Calculated properties

Task: estimate the r2SCAN meta-GGA result for Sc6C2Sb3 in I4/mmm.
Answer: absorption of a small sphere in water (400 to 700 nm) 10 μm²/μm³ and absorption of a small sphere in water (700 to 1350 nm) 5.4 μm²/μm³

Q: What does r2SCAN meta-GGA give for hexagonal AgZn3 in P-6m2, no. 187?
A: The absorption of a small sphere in water (400 to 700 nm) is 8.7 μm²/μm³ and the absorption of a small sphere in water (700 to 1350 nm) is 2.7 μm²/μm³.

Task: estimate the r2SCAN meta-GGA result for orthorhombic NiCu in Cmmm, no. 65.
Answer: absorption of a small sphere in water (400 to 700 nm) 19 μm²/μm³ and absorption of a small sphere in water (700 to 1350 nm) 4.3 μm²/μm³

Q: What does r2SCAN meta-GGA give for tetragonal CoB in I41/amd, no. 141?
A: The absorption of a small sphere in water (400 to 700 nm) is 16 μm²/μm³ and the absorption of a small sphere in water (700 to 1350 nm) is 3.3 μm²/μm³.

Q: What does r2SCAN meta-GGA give for tetragonal Pd4Pt4Ag in I4/mmm, no. 139?
A: The absorption of a small sphere in water (400 to 700 nm) is 14 μm²/μm³ and the absorption of a small sphere in water (700 to 1350 nm) is 2.3 μm²/μm³.

Q: What does r2SCAN meta-GGA give for Rh4Zn2InGa in P4/mmm?
A: The absorption of a small sphere in water (400 to 700 nm) is 18 μm²/μm³ and the absorption of a small sphere in water (700 to 1350 nm) is 7.5 μm²/μm³.

Q: What does r2SCAN meta-GGA give for Hf6TiSb2 in P-62m?
A: The absorption of a small sphere in water (400 to 700 nm) is 14 μm²/μm³ and the absorption of a small sphere in water (700 to 1350 nm) is 4.4 μm²/μm³.

Task: estimate the r2SCAN meta-GGA result for orthorhombic PdCuZn3 in Pnma, no. 62.
Answer: absorption of a small sphere in water (400 to 700 nm) 26 μm²/μm³ and absorption of a small sphere in water (700 to 1350 nm) 1.6 μm²/μm³

Q: What does r2SCAN meta-GGA give for hexagonal CaRh3GaSn in P-6m2, no. 187?
A: The absorption of a small sphere in water (400 to 700 nm) is 25 μm²/μm³ and the absorption of a small sphere in water (700 to 1350 nm) is 4.8 μm²/μm³.

Task: estimate the r2SCAN meta-GGA result for orthorhombic Ga3Al11 in Immm, no. 71.
Answer: absorption of a small sphere in water (400 to 700 nm) 3.6 μm²/μm³ and absorption of a small sphere in water (700 to 1350 nm) 1.0 μm²/μm³

Task: estimate the r2SCAN meta-GGA result for orthorhombic BaCuAl in Pnma, no. 62.
Answer: absorption of a small sphere in water (400 to 700 nm) 16 μm²/μm³ and absorption of a small sphere in water (700 to 1350 nm) 4.2 μm²/μm³

Task: estimate the r2SCAN meta-GGA result for orthorhombic TaCrB in Pnma, no. 62.
Answer: absorption of a small sphere in water (400 to 700 nm) 11 μm²/μm³ and absorption of a small sphere in water (700 to 1350 nm) 4.5 μm²/μm³

Task: estimate the r2SCAN meta-GGA result for orthorhombic Sr2Ag5In5 in Pmmm, no. 47.
Answer: absorption of a small sphere in water (400 to 700 nm) 19 μm²/μm³ and absorption of a small sphere in water (700 to 1350 nm) 5.4 μm²/μm³

Task: estimate the r2SCAN meta-GGA result for Mg2Ir3Ga2 in R-3m.
Answer: absorption of a small sphere in water (400 to 700 nm) 24 μm²/μm³ and absorption of a small sphere in water (700 to 1350 nm) 4.8 μm²/μm³

Task: estimate the r2SCAN meta-GGA result for orthorhombic TaNb12In3 in Pmmm, no. 47.
Answer: absorption of a small sphere in water (400 to 700 nm) 13 μm²/μm³ and absorption of a small sphere in water (700 to 1350 nm) 3.7 μm²/μm³

Task: estimate the r2SCAN meta-GGA result for cubic ScMgPdAl in F-43m, no. 216.
Answer: absorption of a small sphere in water (400 to 700 nm) 14 μm²/μm³ and absorption of a small sphere in water (700 to 1350 nm) 2.6 μm²/μm³